Mo3S3Se2Te (P3m1), +1.6% uniaxial strain along [1-100] by rVV10 -> E_strained − E_unstrained 2.434 meV atom⁻¹, applied uniaxial stress (σ > 0 for tension) 2.376 GPa
L12-ordered Pt3Co, -3% biaxial strain in the (001) plane by MEAM (force field) -> E_strained − E_unstrained 23.05 meV atom⁻¹, average of the two in-plane principal stresses (tension taken as positive) -9.244 GPa
PdSe2 (P21/c), +2% biaxial strain in the (001) plane, other dimensions held by optB88-vdW -> E_strained − E_unstrained 5.793 meV atom⁻¹, average of the two in-plane principal stresses (tension taken as positive) 1.952 GPa
AlGa2BP4 (Amm2), -4.5% uniaxial strain along [010], other dimensions held by MACE-MPA-0 (machine-learned potential) -> E_strained − E_unstrained 20.18 meV atom⁻¹, applied uniaxial stress (σ > 0 for tension) -7.923 GPa
GeSi5 (Imm2), -0.75% uniaxial strain along [010] by GFN1-xTB (tight binding) -> E_strained − E_unstrained 0.470 meV atom⁻¹, applied uniaxial stress (σ > 0 for tension) -0.901 GPa
K2SeI4 (I4/mmm), +2.25% shear strain between [001] and [110] by r2SCAN-L -> E_strained − E_unstrained 0.266 meV atom⁻¹, stress in shear 0.085 GPa
MgRb2GeTe4 (I-42m), +0.8% biaxial strain in the (100) plane by MACE-MPA-0 (machine-learned potential) -> E_strained − E_unstrained 0.472 meV atom⁻¹, average of the two in-plane principal stresses (tension taken as positive) 0.249 GPa
YAlO3 (P3m1), -3% biaxial strain in the (0001) plane by r²SCAN -> E_strained − E_unstrained 24.04 meV atom⁻¹, average of the two in-plane principal stresses (tension taken as positive) -10.68 GPa
VCu3S3Se (R3m), +1.5% uniaxial strain along [11-20] by vdW-DF3-opt2 -> E_strained − E_unstrained 0.557 meV atom⁻¹, applied uniaxial stress (σ > 0 for tension) 0.889 GPa
ordered MgS0.5Te0.5 (R3m), +1.5% biaxial strain in the (0001) plane by AM05 -> E_strained − E_unstrained 3.018 meV atom⁻¹, average of the two in-plane principal stresses (tension taken as positive) 1.107 GPa
ordered Ga0.25Al0.75N (R3m), +1% biaxial strain in the (0001) plane by r²SCAN -> E_strained − E_unstrained 3.148 meV atom⁻¹, average of the two in-plane principal stresses (tension taken as positive) 4.904 GPa
Ga4Al2N4SbP (Cm), +3% biaxial strain in the (100) plane by PET-OMat-S (machine-learned potential) -> E_strained − E_unstrained 20.82 meV atom⁻¹, average of the two in-plane principal stresses (tension taken as positive) 6.945 GPa
K3F2Br (Immm), +4.5% uniaxial strain along [100], other dimensions held by PBEsol -> E_strained − E_unstrained 4.201 meV atom⁻¹, applied uniaxial stress (σ > 0 for tension) 1.148 GPa
B19 PtV, -0.8% uniaxial strain along [010] by MEAM (force field) -> E_strained − E_unstrained 1.394 meV atom⁻¹, applied uniaxial stress (σ > 0 for tension) -3.671 GPa
CaAgRhH6 (calcium silver rhodium hydride) (F-43m), +1.5% uniaxial strain along [001] by vdW-DF2 -> E_strained − E_unstrained 0.345 meV atom⁻¹, applied uniaxial stress (σ > 0 for tension) 0.862 GPa
ordered Mg0.5Zn0.5Te (Pmc2_1), +2.4% biaxial strain in the (100) plane, other dimensions held by PBEsol -> E_strained − E_unstrained 10.39 meV atom⁻¹, average of the two in-plane principal stresses (tension taken as positive) 2.158 GPa